Calculated properties

Calculations on Sc2Ge2S7 (space group C2/m) with r²SCAN yield a formation energy of -1.05 eV/atom.

With HISS, we obtain for Fe9Ge (space group C2/m) (at 5 GPa) a density of states within about 0.2 eV of the Fermi level of 0.343 states/eV per atom, a spin polarisation near the Fermi level of -43.51 % and a largest spin moment on one atom of 2.964 μB.

Calculations on Cs2MoF5 (space group P4/mmm) with SCAN (remark: not the ground state) yield a largest spin moment on one atom of 2.600 μB.

Calculations on AgGaSe2O8 (space group C2/m) (-1% biaxial strain in the (001) plane) with r²SCAN+D3(BJ)-ATM yield an energy relative to the unstrained cell of 1.226 meV/atom and a mean in-plane stress, positive in tension of -1.518 GPa.

Calculations on wurtzite beryllium telluride (+2.4% biaxial strain in the (0001) plane, other dimensions held) with GFN1-xTB (tight binding) yield an energy relative to the unstrained cell of 16.59 meV/atom and a mean in-plane stress, positive in tension of 4.905 GPa.

With HSE06+D3(BJ), we obtain for ZnSiN2 (space group R3m) (at 20 GPa) a calculated smallest direct gap of 2.577 eV.

Calculations on CaMg2S3 (space group P-3m1) with OFR2 yield an electron effective mass of 0.49 m_e.

With MACE-MPA-0 (machine-learned potential), we obtain for Rb3SeO4H (space group P-43m) a shear modulus (Hill average) of 13.52 GPa, a Young's modulus (Hill average) of 35.24 GPa, an elastic constant C11 of 46.85 GPa, an elastic constant C12 of 21.41 GPa, an elastic constant C44 of 14.07 GPa and a Poisson's ratio (Hill average) of 0.303.

With r²SCAN, we obtain for MgCd3Se4 (space group P-43m) a highest zone-centre vibration of the computed cell of 276.6 cm⁻¹ and an energy of mixing from MgSe and CdSe in the F-43m structure of 1.666 meV/atom.

With WC, we obtain for Rb2KTeH (space group P4/mmm) (+2% uniaxial strain along [100]) an energy relative to the unstrained cell of 1.173 meV/atom and a uniaxial stress, positive in tension of 0.616 GPa.

With PBEsol, we obtain for TlZnInCl6 (space group P312) an elastic constant C13 of 15.79 GPa, an elastic constant C33 of 21.65 GPa, an elastic constant C44 of 8.54 GPa, a Poisson's ratio (Hill average) of 0.333, a longitudinal speed of sound in a polycrystal of 2.922 km/s and a transverse speed of sound in a polycrystal of 1.463 km/s.

Calculations on HgBeZn2S2Se2 (space group P2) with GW (G0W0@PBEsol) yield a calculated band gap of 1.98 eV.

With HSE06, we obtain for PtAu3 (space group C2/m) (+2.4% biaxial strain in the (001) plane) a calculated band gap of 0.00 eV.

Calculations on Sr2ZnTe2F2 (space group P-4m2) (+3.6% biaxial strain in the (100) plane) with r²SCAN yield a lowest optical phonon at the zone centre (negative if imaginary) of 57.99 cm⁻¹, a mean electronic relative permittivity of 5.130 and a long-wavelength refractive index (mean over directions) of 2.265.

With PBEsol, we obtain for Hf3As4 (space group I-43d) a lowest optical phonon at the zone centre (negative if imaginary) of 67.56 cm⁻¹.

With optB88-vdW, we obtain for ZrTe (space group P4/nmm) a lowest optical phonon at the zone centre (negative if imaginary) of 59.97 cm⁻¹.

Calculations on Sc6SnSiO2 (space group Fm-3m) with WC yield a bulk modulus of 113 GPa.

With r²SCAN, we obtain for cadmium metastannate (space group P21/m) a shortest distance from O to its first shell of neighbours of 2.004 Å and a longest distance from O to its first shell of neighbours of 2.270 Å.

With PBEsol, we obtain for Sc2Ni2Ga (space group Immm) a density of states within about 0.2 eV of the Fermi level of 0.671 states/eV per atom, a shear modulus (Hill average) of 42.96 GPa, a Young's modulus (Hill average) of 115.3 GPa, a Poisson's ratio (Hill average) of 0.342, a longitudinal speed of sound in a polycrystal of 5.479 km/s and a transverse speed of sound in a polycrystal of 2.685 km/s.

With r²SCAN, we obtain for Pt7Ni (space group Fm-3m) (-1% biaxial strain in the (001) plane) a calculated band gap of 0.00 eV.

With PBEsol, we obtain for Ba2MgTe2I2 (space group I4/mmm) a mean electronic relative permittivity of 5.607 and a long-wavelength refractive index (mean over directions) of 2.368.

With PBEsol, we obtain for CsNO3 (space group R3m) a shear modulus (Hill average) of 4.76 GPa, a Young's modulus (Hill average) of 12.69 GPa, an elastic constant C11 of 27.89 GPa, an elastic constant C12 of 12.49 GPa and an elastic constant C13 of 10.81 GPa.

Calculations on In4B2N4AsP (space group Cm) with r²SCAN yield a density of 6.111 g/cm³, a mean distance to the nearest neighbour of 1.857 Å, a lattice constant a of 6.242 Å, a lattice constant b of 9.711 Å, a lattice constant c of 6.240 Å and a β of the conventional cell of 112.5 °.

Calculations on MgAg2GeSe4 (space group I-4) (+1.6% uniaxial strain along [100]) with r²SCAN yield a volume of 25.9 Å³/atom.

Calculations on ScAgCuIn (space group F-43m) (-1% biaxial strain in the (001) plane) with r²SCAN yield a lowest optical phonon at the zone centre (negative if imaginary) of 103.7 cm⁻¹.

With PET-OMat-S (machine-learned potential), we obtain for Rh2PdZn3 (space group P4/mmm) a shear modulus (Hill average) of 66.80 GPa, a Young's modulus (Hill average) of 175.4 GPa, an elastic constant C11 of 214.2 GPa, an elastic constant C12 of 127.6 GPa, an elastic constant C13 of 127.2 GPa and an elastic constant C33 of 216.3 GPa.

Calculations on NaNCO (space group Cmcm) with HSE06+D3(BJ) yield a volume of 13.9 Å³/atom.

Calculations on SnGe4 (space group Imma) (+2.4% biaxial strain in the (100) plane, other dimensions held) with vdW-DF-cx yield a density of states within about 0.2 eV of the Fermi level of 0.076 states/eV per atom.

Calculations on Zr2CN (space group I41/amd) with r²SCAN yield a resistivity from phonons at 300 K (in the basal plane) of 12.07 μΩ cm, a resistivity from phonons at 300 K (along c) of 19.12 μΩ cm, an electron-phonon coupling constant λ of 0.436 and an electrons' mean free path at 300 K of 9.316 nm.

With HSE12s, we obtain for Ti2NbV2Fe (space group C2/m) a lowest optical phonon at the zone centre (negative if imaginary) of 134.8 cm⁻¹.

With r²SCAN, we obtain for BaYSe2F (space group P4/mmm) a hole mass (harmonic mean over directions) of 0.473 m_e.

With WC, we obtain for Zr2Fe2Al (space group C2/m) a volume of 15.8 Å³/atom.